Calculated properties

Formula  Symmetry  Case  Functional  Remark  Result
Se-doped SiGe (F-43m, 3.7×10²⁰ cm⁻³, 1.56% of Ge sites substituted)  -  non-SOC calculation, ordered alloy host at its undoped r2SCAN lattice constants, periodic neutral impurity array  LAK on r²SCAN geometries  not checked against measurements  calculated forbidden energy gap of the dopant-free host 1.111 eV
amorphous InGaZnO_x (In/Ga/Zn molar ratio 3/1/1)  -  O atom (bonded to 2 In, 1 Ga and 1 Zn; 3.47 Å from the defect) at an O vacancy holding two H (charge +2; as one H on metal and a hydroxyl; the missing O was bonded to 4 In; nearest metals In at 2.1 Å, In at 2.5 Å, In at 2.6 Å, In at 3.1 Å and In at 3.7 Å)  DFT-r2SCAN  not checked against measurements; a learned potential made the glass; without the cell's charged background, about 0.2 eV higher per unit of positive charge; with the core hole its sign may differ  initial-state O 1s core-level binding energy shift relative to the O average in the defect-free film 0.50 eV; initial-state O 1s core-level shift (CLS) from the same atom's binding energy in the pristine structure -0.14 eV
AlN(0001), with three F for every four top Al atoms  -  surface Al atom (bonded to 3 N, and to Cl of the adsorbate; 1.7 Å below the adsorbate-free surface's top heavy atom; one of 2 alike) beside intact adsorbed AlCl3, coverage 1.00 per nm²  r²SCAN ΔSCF on r²SCAN+rVV10 geometries  its lab check passed, but had no case like this; the slab has an unscreened polarization field; partly dissociated, with a bond stretched by over 18%; the slab's own field lowers the top's lines by roughly 0.55 eV against the substrate's; its calibration, in a metal, may not carry over; at best metastable, as a reacted form is lower; a bond of the surface opens  Al 2p3/2 core-level binding energy (CLBE, from the surface's pre-adsorption vacuum level, aligned to one measured peak) 80.21 eV
ordered GeSe₀.₂₅S₀.₇₅  P1̄  Sn dopant on a Se site, alloy with ordered site occupancies  r²SCAN+rVV10  this charge state isn't settled  distance between Sn and its nearest neighbor Ge in the -2 charge state 2.64 Å; Sn dopant offset from the lattice site at q = -2 0.09 Å
NiCp adsorbed on Al-terminated NiAl(100)  -  -  optB88-vdW//rev-vdW-DF2  the same calculation in rev-vdW-DF2 missed its lab check  formation energy relative to Ni(s), CH₄(g) and H₂(g) 3.52 eV
amorphous In-Ga-Zn oxide (In:Ga:Zn = 5:1:6)  -  In atom (bonded to 5 O; 3.55 Å from the defect) at interstitial H (charge -1; as H on metal; nearest metals In at 1.8 Å, In at 1.9 Å, In at 2.8 Å, Ga at 3.1 Å and In at 3.5 Å)  DFT-r2SCAN  such values missed their lab check, which had only other elements; a learned potential made the glass; usually not the lowest form at this charge; includes a lasting rearrangement of the glass; the sign means little, as η is near 1  ¹¹⁵In quadrupolar coupling constant C_Q -191 MHz; asymmetry parameter of the nuclear quadrupole interaction 0.95
amorphous In-Ga-Zn oxide (In:Ga:Zn = 10:1:1)  -  In atom (bonded to 6 O; 3.88 Å from the defect) at an O vacancy (charge 0; the missing O was bonded to 4 In; nearest metals In at 1.7 Å, In at 2.0 Å, In at 2.5 Å, In at 2.9 Å and Zn at 3.7 Å)  DFT-r2SCAN  not checked against measurements; a learned potential made the glass; with the core hole its sign may differ  initial-state In 1s core-level binding energy shift relative to the In average in the defect-free film -0.39 eV; initial-state In 1s core-level shift (CLS) from the same atom's binding energy in the pristine structure -0.02 eV
GeS₂ in the amorphous state  -  reaction S-S + HCl → S-Cl + H-S of one molecule with one S-S bond, at one typical 2.06 Å bond, attacked S bonded to 1 S and 1 Ge, leaving S bonded to 1 S and 1 Ge at 95° to the bond  r²SCAN on r²SCAN+rVV10 geometries  the same calculation in r2SCAN+rVV10 missed its lab check on reaction energies; a learned potential made the glass  reaction energy relative to the gas-phase molecule and the pristine glass (negative = exothermic) 0.64 eV
hydroxylated (1̄11) surface of monoclinic HfO₂ with 2.3 terminal OH/nm² and 2.3 bridging OH/nm²  -  band of the O-H stretch of OH bonded to Hf (one mode per cell) at the reacting site before the step O-H* + GaEt3 → O-GaEt2* + C2H6, cell area 1.3 nm²  r²SCAN+rVV10  -  mean length of the bonds involved in the stretch 0.961 Å; axial component of the bond's Cartesian interatomic force constant 49.7 eV/Å²
amorphous InGaZnO_x (In/Ga/Zn molar ratio 4/1/1)  -  O atom (bonded to 4 In; to 3 In without the defect; 3.73 Å from the defect) at interstitial H (charge -1; as a hydroxyl; nearest metals In at 2.6 Å, In at 2.6 Å, In at 2.7 Å, Ga at 3.1 Å and In at 3.1 Å)  DFT-r2SCAN  such values missed their lab check; a learned potential made the glass; metals trap two of the electrons, and in HSE06 such forms are almost never as stable as charge +1; includes a lasting rearrangement of the glass  nuclear quadrupole coupling constant C_Q of ¹⁷O 2.65 MHz; asymmetry parameter of the nuclear quadrupole interaction 0.38
β-Si₃N₄(0001) with surface densities of 6.0 nm⁻² for NH₂ and 6.0 nm⁻² for NH  -  band of the Si-N stretch of NH2 bonded to Hf and Si (the higher in wavenumber of 2 such; one mode per cell) at the reacting site before the step N-HfCl2(NH2)* + NH3 → N-HfCl(NH2)2* + HCl (earlier: HfCl4 binds at N-H and loses Cl as HCl, then NH3 replaces the grafted group's Cl with NH2, releasing HCl), cell area 1.5 nm²  rev-vdW-DF2  such values missed their lab check in r2SCAN+rVV10  harmonic frequency ω 818 cm^-1
amorphous InGaZnO_x (In/Ga/Zn molar ratio 2/1/2)  -  Zn atom (bonded to 4 O; 2.49 Å from the defect) at interstitial H (charge +1; as a hydroxyl; nearest metals Zn at 2.5 Å, Ga at 2.5 Å, Zn at 2.5 Å, In at 2.7 Å and In at 2.7 Å)  HSE06 on r²SCAN geometries  such values missed their lab check; a learned potential made the glass; includes a lasting rearrangement of the glass  C_Q(⁶⁷Zn) 24.2 MHz
bare RuAl(110)  -  ordered monolayer of the carboxylic acid C12H25NO2 (R-COOH → RCOO* + ½ H2, R = 11-aminoundecyl), 3.99 molecules per nm², 1 per cell  optB88-vdW on rev-vdW-DF2 geometries  this kind of calculation missed its lab check; r2SCAN+rVV10's magnetism here may be an artefact; such changes were mostly too negative; noisy by about 0.05 eV  WF shift vs. uncoated substrate -2.21 eV
α-cristobalite SiO₂(101) surface with 4.9 single silanol groups per nm²  -  gain peak (mostly the O-H stretch of OH bonded to Hf and Si) in the infrared difference spectrum (after less before, reacting groups only, field normal to the surface, 20 cm-1 line width) of the step O-H* + Hf(OEt)4 → O-Hf(OEt)3* + EtOH, cell area 1.6 nm²  r²SCAN+rVV10  not checked against measurements; the product may have lower forms  IR intensity gain per cell, expressed as a single line of equal peak height 22 km/mol
ordered Ga₀.₁₂₅Al₀.₈₇₅N  Cm  interstitial Mn, alloy with ordered site occupancies  DFT-HSE06  a lower state may be missing; less sure for a partly filled d or f shell; a charge may not be stable; the host's gap may be too narrow; this method missed its lab check  (4+/3+) CTL above the VBM 0.08 eV; (4+/3+) CTL below the CBM 5.15 eV; (0/-) CTL above the VBM 4.94 eV; (0/-) CTL below the CBM 0.29 eV; (-/2-) CTL above the VBM 5.01 eV; (-/2-) CTL below the CBM 0.22 eV
SiHI2 adsorbed on Si-terminated MnP-type RhSi(011) (axes b < a < c) precovered with 4.4 CH2CHCH2 per nm²  -  1.58 nm² cell  r²SCAN+rVV10//rev-vdW-DF2  the same calculation in rev-vdW-DF2 missed its lab check on clean surfaces; the layer rearranges into a higher form than its reference, and a lower one may exist  E_f [HI(g)/SiH₄(g)/H₂(g) reference] -2.32 eV
ordered Hf₀.₅Zr₀.₅O₂  Pc  defect pair of a La dopant on a Zr site and a W dopant on a Hf site, polar orthorhombic phase, Hf and Zr in alternate (001) planes, charge -2, spin 3/2, about C1 symmetry, nucleus: Zr with 7 O at 2.05 to 2.25 Å, 3.38 Å from the atom with the most spin  DFT-HSE06  -  ∫(ρ↑ − ρ↓) dV over the atom's Voronoi cell 0.008 electrons; local s-channel spin population (PAW-sphere projection) 0.003 electrons; Nd↑ − Nd↓ in the atom's PAW sphere 0.006 electrons
hafnium on the indium site near the interface of a-HfO₂ on a-In₂O₃  -  6-coordinated site (all O) in amorphous In₂O₃, 6.6 Å away from interface 1  DFT-HSE06  one site in one model; shallow levels aren't counted  q for E_VBM ≤ EF ≤ E_CBM in a-In₂O₃ 1 e
hydrolytic cleavage of the B–N bond of the BN cluster B(NH₂)₂-NHB(NH₂)₂ in aqueous solution  -  3 additional explicit water molecules, pure water, associative mechanism  ωB97M-V/SMD//B3LYP-D4  this method missed its lab check; the change with temperature is unreliable  Gibbs energy of activation at 80 °C taken as the largest increase from the reactants or any preceding minimum 106.8 kJ mol⁻¹; log10(k_Eyring/s⁻¹) per bond at 80 °C in pure water -2.9; Gibbs energy of activation at 160 °C taken as the largest increase from the reactants or any preceding minimum 121.3 kJ mol⁻¹; log10(k_Eyring/s⁻¹) per bond at 160 °C in pure water -1.7
the gas-phase dissociation Sc(NH2)(NEtMe)2⁺ (rearranged) → Sc(NH2)(NEtMe) + NEtMe⁺ (rearranged)  -  -  ωB97M-V//ωB97X-D3(BJ)  not checked against measurements  dissociation energy (T = 0 K) 2.06 eV
[Sc(C₂O₄)₂(H₂O)₃]⁻(aq)  -  pentagonal bipyramidal, singlet, ligand bound by 4 carboxyl O; ligand, in any protonation state: oxalate  B3LYP-D4/C-PCM with no outer waters  -  maximum harmonic vibrational wavenumber 3843 cm^-1
melt-quenched amorphous InGaZnO₄ (quench rate 3 K/ps)  -  O atom (bonded to 1 Ga and 2 Zn; 3.60 Å from the defect) at an O vacancy holding one H (charge -1; as H on metal; the missing O was bonded to 3 Ga; nearest metals Ga at 1.7 Å, Ga at 2.0 Å, Ga at 2.2 Å, Ga at 3.0 Å and Zn at 3.3 Å)  HSE06 on r²SCAN geometries  such values missed their lab check; a learned potential made the glass; metals trap two of the electrons, and in HSE06 such forms are almost never as stable as charge +1  nuclear quadrupole coupling constant C_Q of ¹⁷O 2.74 MHz
4H-SiC(0001) with one OH on every top-layer Si atom  -  ordered monolayer of the aminosilane C11H19NSi (O-H* + R-SiMe2(NMe2) → O-SiMe2R* + HNMe2, R = benzyl)  r²SCAN+rVV10 on rev-vdW-DF2 geometries  not checked against measurements; on the hexagonally stacked one of this polytype's two terraces; a small difference, which magnifies errors  reaction energy per additional molecule as coverage goes from 2.04 to 2.44 nm⁻² (negative if favourable) 0.5 eV; reaction energy per additional molecule as coverage goes from 2.44 to 3.05 nm⁻² (negative if favourable) -1.1 eV
bare Co(0001)  -  surface Co atom (bonded to 9 Co, and to C and W of the adsorbate; level with the adsorbate-free surface's top heavy atom) beside the adsorbed product of the step W(CO)5* → W(CO)4* + CO* (earlier: W(CO)6 dissociates at its bond to CO), coverage 1.19 per nm²  r²SCAN ΔSCF on r²SCAN+rVV10 geometries  its lab check passed, but had no case like this; its calibration, in a metal, may not carry over; the product may have lower forms; about the mean of a spin-split line  EB(Co 2p3/2) (EF = 0, calibrated to one experimental line) 778.42 eV
Mg and Ti co-doped wurtzite GaN (16.7% and 16.7% of cation sites, respectively)  -  (0001) thin film, -2% epitaxial strain, one Ga₃₂Mg₈Ti₈N₄₈ SQS supercell, lowest unconstrained path found for ferroelectric switching of 48 f.u.  DFT (LDA)  not checked against measurements  activation barrier for ferroelectric switching 103.1 meV per formula unit
amorphous InGaZnO_x (In/Ga/Zn molar ratio 3/1/2)  -  O atom (bonded to 1 In, 1 Ga and 1 Zn; 2.79 Å from the defect) at an O vacancy (charge +2; the missing O was bonded to 4 In; nearest metals In at 2.3 Å, In at 2.4 Å, In at 2.5 Å, In at 2.6 Å and Ga at 3.5 Å)  DFT-r2SCAN  not checked against measurements; a learned potential made the glass; without the cell's charged background, about 0.2 eV higher per unit of positive charge; with the core hole its sign may differ  initial-state O 1s core-level binding energy shift relative to the O average in the defect-free film 0.26 eV; initial-state O 1s core-level shift (CLS) from the same atom's binding energy in the pristine structure 0.54 eV
clean InN(0001)-(2×2) with In adatoms  -  reaction NH2N(CH3)2(g) → NH2* + N(CH3)2* (dissociative adsorption; NH2 goes to the In rest atom and N(CH3)2 to the In adatom) at an adatom and the nearest rest atom (bare In and bare In), 1.30 nm² surface cell  r²SCAN+rVV10  this method missed its lab check on barriers; its electronic state is in doubt; the surface has already gained unpaired spins  activation energy with respect to the adsorbed reactant 0.82 eV
reaction ZrBr4(g) + 13/6 [AlCl3]2(g) + 13/2 H2(g) → ZrAl3(s) + 4/3 AlBr3(g) + 13 HCl(g)  -  -  optB88-vdW//rev-vdW-DF2  this method missed its lab check, putting depositions too far uphill  electronic contribution to the reaction energy 16.54 eV; ΔG at 200 °C with each gas at 1 bar 13.19 eV; ΔG at 300 °C with each gas at 1 bar 12.50 eV; ΔG at 400 °C with each gas at 1 bar 11.83 eV
α-AlF3(01-12) at its fivefold site  -  ligand transfer F* + SiCl4 → Cl* + SiFCl3, which hands Cl to a top Al atom (originally bonded to 5 F; already with 1 Cl in place of as many F), 1.92 nm² cell  rev-vdW-DF2//r²SCAN+rVV10  r2SCAN+rVV10 missed its lab check on barriers; a more strongly bound state lies off this path; other bonds change too; the barrier may be largely the molecule's release from another site; the ligand ends on another atom  overall activation barrier including product desorption (maximum energy increase from any state to a subsequent one) 0.62 eV
otherwise clean Ge(001)-2×1  -  reaction F* + H* → HF(g) (recombinative desorption) at neighbouring atoms of two dimers in one row (Ge-F and Sn-H), 2.56 nm² cell  transition-state theory on rev-vdW-DF2//r²SCAN+rVV10  r2SCAN+rVV10 missed its lab check on barriers  log10 of the rate constant in s⁻¹ at 300 °C 3.4; log10 of the rate constant in s⁻¹ at 400 °C 4.8; log10 of the rate constant in s⁻¹ at 500 °C 5.8
amorphous In-Zn mixed oxide with a molar In-to-Zn ratio of 2:1  -  O atom (bonded to 2 In and 2 Zn at 1.97 to 2.23 Å), defect-free, melt-quenched sample 3  r²SCAN with semicore states  such values missed their lab check; a learned potential made the glass  nuclear quadrupole coupling constant C_Q of ¹⁷O -0.75 MHz
unmodified molybdenum (110)  -  ordered monolayer of C6H6O (R-OH → RO* + ½ H2, R = phenyl), Γ = 3.58 molecules nm⁻², 1/cell  BEEF-vdW on rev-vdW-DF2 geometries  not checked against measurements  WF of the uncoated surface 4.79 eV